First-principles data

aqueous oxidation of the Si-H bond of SiH(NH2)2-H (a cluster model of hydrogen-rich nitride or polysilazane) by peracetic acid, extra explicit H2O: 3, etchant: 1 mol/L, reaction type: multistep oxidation / r²SCAN-D4/SMD//B3LYP-D4 (remark: this method missed its lab check; probably overstates the barrier, as another protonated group would leave first) / overall free-energy barrier ΔG‡ (25 °C, largest climb from the reactants or any earlier minimum): 20.0 kJ mol⁻¹ / log₁₀(k_TST/s⁻¹) per bond (25 °C, [etchant] = 1 M): 9.3